Formula	Symmetry	Case	Functional	Remark	Result	expt.
polar orthorhombic (Pca21) Hf0.5Zr0.5O2 with Ga on 18.8% of the cation sites and compensating vacancies on 4.69% of the O sites	-	unstressed, one Hf13Zr13Ga6O61 SQS, uniform polarization inversion, SA-type oxygen displacement across the cation planes, Pbcm structure on the path	r2SCAN+rVV10	not checked against measurements	polarisation switching barrier 155.0 meV per formula unit; ΔE(reversed − initial), same dopant site occupancy -0.9 meV per formula unit; spontaneous polarisation along c, taken as half the switched charge 84.6 μC/cm2	-
free-standing (001) slab of polar orthorhombic (Pca21) Hf0.5Zr0.5O2 with 4 cation layers	-	c-axis bulk polarization, alternating hafnium and zirconium planes, uncovered surfaces, face polarity assigned as cut	r2SCAN on r2SCAN+rVV10 geometries	not checked against measurements	E(parent bulk) − E(monoclinic P21/c bulk) 55.3 meV per cation	-
monoclinic hafnium oxide	P21/c	aluminum-fluorine pair (Al_Hf–F_O), charge +1, spin 1/2, on the O site with 3 Hf at a mean 2.08 Å, about C1 symmetry, nucleus: O with 3 Hf at 2.05 to 2.15 Å, 2.67 Å from the atom with the most spin	HSE	a lower, rearranged state exists	isotropic ¹⁷O HFCC -9.82 MHz; ¹⁷O anisotropic hfi parameter (A∥ − a)/2 -11.2 MHz; local spin population from Voronoi analysis 0.064 electrons; N_s↑ − N_s↓ in the atom's PAW sphere 0.002 electrons; N_p↑ − N_p↓ in the atom's PAW sphere 0.057 electrons	-
β-silicon nitride	P63/m	vacancy-hydrogen pair (Va_N–H_i), charge +2, Cs symmetry, local vibrational mode: the only one	r²SCAN	-	fraction of the mode's kinetic energy localized on the defect's H atom 0.69; kinetic energy fraction of the mode localized on a N atom near the defect 0.06; angle of the mode eigenvector to the crystallographic c axis at the defect's hydrogen atom 90 degrees	-
anatase TiO2 with 2 Y for Ti and 1 O vacancy in 24 formula units	-	lowest arrangement found, stress-free	HSE06 on r2SCAN+rVV10 geometries	the same calculation in r2SCAN+rVV10 missed its lab check; the rutile cell can't hold a distortion that may lower it; these methods wrongly put other TiO2 phases below rutile	relative phase energy E − E(rutile) -92.7 meV per formula unit	-
cobalt aluminide (CoAl)	Pm-3m	-	r²SCAN	-	cell length a 2.820 Å	a = 2.854 Å (β)
bare Mo(110) versus methylated amorphous SiO2 (a model of SiOCH), with 2.8 Si-CH3 and 1.4 OH per nm²	-	initial uptake of tricarbonyl(cycloheptatriene)molybdenum with no inhibitor, precursor at 10 Pa	transition-state theory on r2SCAN+rVV10 (no better than guessing on published processes)	this method missed its lab check on sticking probabilities; first steps on ideal surfaces, not a film's selectivity; one patch of a glass that a learned potential made; the limits are for a further step that takes 1 s or no time; the slab may have a lower form; this approach missed its lab check on selectivity; uptake on Mo(110) may be too high; uptake on SiOCH may be too low	lower limit of log10 r_uptake(Mo(110)) − log10 r_uptake(SiOCH) at 150 °C 7.0; lower limit of log10 r_uptake(Mo(110)) − log10 r_uptake(SiOCH) at 250 °C 7.0; lower limit of log10 r_uptake(Mo(110)) − log10 r_uptake(SiOCH) at 350 °C 6.9; orders of magnitude by which uptake on Mo(110) is faster than on SiOCH at 150 °C, upper limit 12.7; orders of magnitude by which uptake on Mo(110) is faster than on SiOCH at 250 °C, upper limit 13.9; orders of magnitude by which uptake on Mo(110) is faster than on SiOCH at 350 °C, upper limit 13.4	-
amorphous In-Ga-Zn oxide (In:Ga:Zn = 2:2:1)	-	O atom (bonded to 3 In and 1 Zn; 2.48 Å from the defect) at interstitial H (charge +1; as a hydroxyl; nearest metals In at 2.5 Å, In at 2.7 Å, In at 2.7 Å, In at 2.7 Å and Zn at 2.7 Å)	r²SCAN	not checked against measurements; a learned potential made the glass; includes a lasting rearrangement of the glass; without the cell's charged background, about 0.2 eV higher per unit of positive charge; with the core hole its sign may differ	initial-state O 1s core-level binding energy shift relative to the O average in the defect-free film -0.20 eV; initial-state O 1s core-level binding energy shift relative to the same atom in the defect-free structure -0.05 eV	-
Hf0.5Zr0.5O2, tetragonal, S.G. P42/nmc	-	coherent with the (001) plane of the polar phase at +1% biaxial strain, in its own most stable orientation, one SQS supercell (Hf16Zr16O64)	HSE06 on r2SCAN+rVV10 geometries	the same calculation in r2SCAN+rVV10 missed its lab check	total energy relative to the ferroelectric orthorhombic (Pca2_1) film 61.4 meV per formula unit	-
a parallel bilayer of H-MoTe2 in AbA BcB stacking	-	sites lettered from the bottom, anions in capitals, in an applied vertical field D/ε0, positive upward, atoms held fixed, steps are vacuum above minus below, without the applied field's own drop	rev-vdW-DF2	not checked against measurements	dipole potential step at E_ext = -2 V/nm -2615.8 mV; dipole potential step at E_ext = -1 V/nm -1336.7 mV; dipole potential step at E_ext = -0.4 V/nm -569.8 mV; dipole potential step at E_ext = 0 V/nm -58.2 mV; dipole potential step at E_ext = 0.4 V/nm 453.1 mV; dipole potential step at E_ext = 1 V/nm 1220.2 mV	-
reaction cyclo[CH(Si)CHCHCHCH]* → (Cp)* + Si* on Si-terminated TaSi2(10-12)	-	-	optB88-vdW//rev-vdW-DF2	not checked against measurements	reaction energy at infinite separation of the adsorbed species 0.25 eV	-
oxygen interstitial defect in a-In-Ga-O, In/Ga = 1/1	-	at a site where it rests at charge 0 as a peroxide ion, with O bonded to In at 2.19 Å, In at 2.24 Å, Ga at 2.33 Å, and O bonded to Ga at 1.87 Å, In at 2.36 Å	DD-PBE0	a learned potential made the glass; not checked against measurements, and a related check on crystals missed; a single hole may be bound too weakly; one site in one model	effective electron–electron correlation energy U -0.15 eV	-
4H-silicon carbide	-	oxygen-oxygen pair (O_C–O_i), 4H polytype, charge +2, Cs symmetry, local vibrational mode: the highest of 2, an asymmetric C-O-Si stretch	r²SCAN	-	fractional contribution to the mode kinetic energy from the defect's oxygen closest to carbon 0.70; mode KE fraction on one C (1.46 Å from defect O) 0.15; mode KE fraction on one Si (1.60 Å from defect O) 0.12; polar angle of the atomic motion, measured from c, for the defect O with the shortest O–C distance 80 degrees	-
ordered Ge0.25Si0.75	P-4m2	barium-on-germanium substitution, ordered compound, μ_i set to the pure elements	rev-vdW-DF2 with HSE06 band edges	not converged with the cell's size; not checked against measurements	defect formation energy with E_F halfway between the VBM and CBM 2.89 eV; ground-state defect charge for E_F − E_V = E_g/2 0.00 e	-
HCl_ad → Cl_ad + H_ad on MoSi2(112) (tetragonal, Si termination, preadsorbed F at 9.7 nm⁻²)	-	A = 1.24 nm²	rev-vdW-DF2	not checked against measurements; the surface itself rearranges; the layer rearranges into a higher form than its reference, and a lower one may exist; may include a further rebuilding of the surface	reaction energy at infinite separation of the adsorbed species -0.54 eV	-
diamond (carbon)	-	interstitial sodium diffusion, path: the lowest for long-range travel, charge +1	GGA-PBEsol	-	migration energy barrier 1.94 eV	-